{"formula": "low-density amorphous structure of InGaZnO₄ at 4.75 grams per cubic centimetre", "case": "Zn atom (neighbours O at 1.89, 1.95, 1.99 and 2.10 Å; nearest metal In at 2.98 Å; 3.66 Å from the defect) at an O vacancy holding two H (charge +1; as two H on metals; the missing O was bonded to 2 In and 1 Ga; nearest metals Ga at 1.7 Å, In at 2.0 Å, In at 2.4 Å, Ga at 3.3 Å and Zn at 3.9 Å)", "xc": "r2SCAN", "remark": "a learned potential made the glass; the structure isn't a minimum in HSE06; the isotropic part lacks core polarization; this form is never the stable one in HSE06", "isotropic value of the ⁶⁷Zn hyperfine A tensor [MHz]": -0.6, "principal ⁶⁷Zn HFCC (smallest in magnitude) [MHz]": -1.4, "principal ⁶⁷Zn HFCC (middle in magnitude) [MHz]": 1.4, "principal ⁶⁷Zn HFCC (largest in magnitude) [MHz]": -1.9}
{"formula": "NiF₃ → NiF₂ + F (gas phase)", "xc": "ωB97M-V//ωB97X-D3(BJ)", "remark": "not checked against measurements", "bond dissociation energy at 0 K [eV]": 1.80}
{"formula": "gas-phase dissociative electron attachment e⁻ + ZnCl(NMe2) → ZnCl⁻ + NMe2", "xc": "ωB97M-V//ωB97X-D3(BJ)", "remark": "not checked against measurements", "thermochemical threshold Eth(0 K) [eV]": 0.66}
{"formula": "elementary step N₂H₄* → NH₂NH* + H* on NH-covered Ru(0001) with 9.8 preadsorbed NH per nm²", "case": "1.02 nm² cell", "xc": "r2SCAN+rVV10//rev-vdW-DF2", "remark": "not checked against measurements; the layer rearranges into a higher form than its reference, and a lower one may exist", "ΔE_rxn (species adsorbed separately) [eV]": 0.36}
{"formula": "alpha-titanium", "sg": "P6₃/mmc, hexagonal", "case": "v_Ti-mediated In_Ti diffusion, path: the lowest for long-range travel within one plane", "xc": "RPBE", "remark": "a rival form or path lies close; the same calculation in PBEsol missed its lab check", "lowest eigenvalue of the saddle-point elastic dipole tensor relative to the orientation-averaged ground state (positive for lattice expansion) [eV]": -5.6, "intermediate principal component of the activation elastic dipole, saddle point minus orientation-averaged ground state (positive if it expands the crystal) [eV]": -1.2, "maximum eigenvalue of the elastic dipole difference P_saddle − ⟨Pgs⟩, with ⟨ ⟩ the average over orientations (positive = expansive) [eV]": 3.4}
{"formula": "bilayer of WSSe (Se-W-S from the bottom) on WSSe (S-W-Se from the bottom) sliding from AbA BaB to AbA CbC stacking", "case": "sites lettered from the bottom, anions in capitals", "xc": "r2SCAN+rVV10", "remark": "not checked against measurements", "max. interlayer shear stress (initial stacking AbA BaB) [MPa]": 612}
{"formula": "the gas-phase reaction GaEt3(NCMe) → GaEt3 + MeCN", "case": "NCMe: acetonitrile", "xc": "PBE0-D3(BJ)", "d(Ga-N) to the leaving ligand in the reactant [angstrom]": 2.229, "total Wiberg-Mayer bond index to the leaving ligand": 0.37, "compliance-based force constant of the bond that breaks [N/m]": 36, "total Bader charge of the departing ligand in the reactant complex [e]": 0.05, "electronic bond dissociation energy without fragment relaxation [kJ mol⁻¹]": 60}
{"formula": "step in which adsorbed H₂O and adsorbed I react to give adsorbed HI and adsorbed OH on Al/Rh-terminated RhAl(110)", "xc": "optB88-vdW//rev-vdW-DF2", "remark": "the same calculation in rev-vdW-DF2 missed its lab check", "activation energy relative to the separately adsorbed reactants [eV]": 1.22}
{"formula": "gaseous CHCCHCHCHO", "case": "10 Pa in 100 Pa of N2", "xc": "unimolecular rate theory on PBE0-D3(BJ)", "remark": "the same calculation in ωB97M-V missed its lab check on main-group rates; faster routes may be missing", "log10 of an upper bound on the total one-step unimolecular decomposition rate in s⁻¹ at 100 °C": -28.3, "log10 of an upper bound on the total one-step unimolecular decomposition rate in s⁻¹ at 200 °C": -18.7, "log10 of an upper bound on the total one-step unimolecular decomposition rate in s⁻¹ at 300 °C": -12.4, "log10 of an upper bound on the total one-step unimolecular decomposition rate in s⁻¹ at 400 °C": -8.0, "temperature at which the upper bound on the total single-step unimolecular decomposition rate constant reaches 0.01 s⁻¹ [°C]": 610}
{"formula": "O-deficient, Ca-doped monoclinic HfO₂ (P21/c), 3.12% of cation sites holding Ca and 1.56% of O sites empty for charge neutrality", "case": "clamped to the polar phase's (001) plane at +2% biaxial strain, in its own lowest orientation, one quasi-random Hf31CaO63 cell", "xc": "r2SCAN+rVV10", "remark": "not checked against measurements", "film energy relative to the polar orthorhombic phase (Pca2_1) film [meV per formula unit]": -70.1}
{"formula": "Si₀.₅Ge₀.₅(100)-(2×1):H (one H per dimer atom)", "case": "etch step (*Ge)(*GeH)(*Si)SiH + HF(g) → (*Ge)(*GeH)SiHF + *SiH (HF breaking the Si-Si back bond), at the Si that starts bonded to H at 1.49, Si at 2.36, Ge at 2.40 and Ge at 2.45 Å, whose 2.36 Å bond breaks, 1.22 nm² cell", "xc": "transition-state theory on RPBE//r2SCAN+rVV10", "remark": "r2SCAN+rVV10 missed its lab check on barriers; one random arrangement of the alloy", "common logarithm of the rate in s⁻¹ per empty site for crossing the barrier from the gas at 1 Torr and 25 °C": -23.9, "common logarithm of the rate in s⁻¹ per empty site for crossing the barrier from the gas at 1 Torr and 250 °C": -12.2, "common logarithm of the rate in s⁻¹ per empty site for crossing the barrier from the gas at 1 Torr and 600 °C": -5.9}
{"formula": "molybdenum", "sg": "Im3̄m, cubic", "case": "in tension along [221], other stresses relaxed", "xc": "PBEsol", "σ_true at 15% tensile strain [GPa]": 27.3, "σ_true at 17.5% tensile strain [GPa]": 30.0, "σ_true at 20% tensile strain [GPa]": 32.3}